DFT results

r2SCAN on r2SCAN+rVV10 geometries predicts that a vacuum-separated Hf₀.₅Zr₀.₅O₂ (001) slab containing 6 cation planes and constructed from the antipolar orthorhombic structure (space group Pbca) (indexing cell 10.0 × 5.2 × 5.1 Å, alternate-plane Hf/Zr order, substitution per face: 2 × (2 F for one O) per 53 Å²) (remark: not checked against measurements; the bare film is only metastable) has a reaction energy relative to the bare film per O replaced by 2 F, consuming HF and releasing H₂O (negative if favorable) of -3.154 eV. PBEsol on r2SCAN+rVV10 geometries predicts that an isolated slab with 8 metal-atom layers built from bulk ferroelectric Pca21 ZrO₂ in the (011) orientation (P ∥ c, 1 × (O → NH) per face, 38 Å² cell) (remark: not checked against measurements; includes the effect of the field from its faces' net charge; the bare film is only metastable; it may have no barrier to the lower form; only metastable) has a ΔE_rxn of the bare slab with NH₃, evolving H₂O, per O exchanged for NH (negative if exothermic) of 1.001 eV. one-shot HSE06 on r2SCAN+rVV10 orbitals and geometries gives an isolated slab with 6 metal-atom layers built from bulk ferroelectric Pca21 HfO₂ in the (100) orientation (c is the polar axis, O adatoms bound as peroxide, 1 per 25 Å² on each surface) (remark: not checked against measurements; the bare film is only metastable) an energy to add oxygen from O₂ to the adsorbate-free film as peroxide, per added atom (negative if downhill) of 0.281 eV and an ionisation energy change ΔIE from the bare film (bulk band-edge reference, two-face average) of -0.23 eV. r2SCAN on r2SCAN+rVV10 geometries predicts that an unsupported monoclinic θ-Al₂O₃(001) film (C2/m, 6 cation layers) ((2×1) cell, 2 × NH substituting O on each face per 34 Å² cell, indexed on a 11.8 × 2.9 × 5.6 Å cell) (remark: not checked against measurements) has a ΔE_rxn of the bare slab with NH₃, evolving H₂O, per O exchanged for NH (negative if exothermic) of 0.715 eV. r2SCAN on r2SCAN+rVV10 geometries predicts that a freestanding (0001)-oriented film of wurtzite AlN (P63mc, 6 cation layers thick) (cell: 2×2, cell area: 33 Å², adsorbates per cell: 4 × (F⁻ on positive face + H⁺ on negative face)) (remark: not checked against measurements; unsure, as the film's gap is nearly or fully closed in r2SCAN+rVV10; includes the effect of the field from its faces' net charge; the bare film is only metastable) has a ΔE per surface charge pair added by HF uptake, vs. the bare slab (negative if favorable) of -3.905 eV. r2SCAN+rVV10 predicts that a free-standing (10-10) film of 4 cation layers cut from hexagonal (P-3m1) La2O3 (indexed on a 3.9 × 3.9 × 6.1 Å cell, 2×1 cell, with 2 H2O taken up on each face per 48 Å² cell) (remark: this method missed its lab check; the bare film is only metastable) has an energy of adsorption on the initially bare film, per H₂O (negative when energetically favoured) of -2.321 eV.